First-principles data

BaNNi [P4₂/mmc] (double counting: following, bands: pbesol, kelvin: 600) was studied in PBEsol+DMFT at 600 K, paramagnetic, where its charge gap of the paramagnetic DMFT solution equals 0.0 eV, its ratio of the DMFT effective mass to the band mass equals 1.44, its DMFT Sommerfeld coefficient C_el/T per formula unit equals 4.6 mJ/(mol K²), its largest PM-state long-lived site magnetic moment along one axis calculated with DMFT equals 0.15 Bohr magnetons and its maximum instantaneous local moment along a single axis (DMFT) equals 1.01 Bohr magnetons.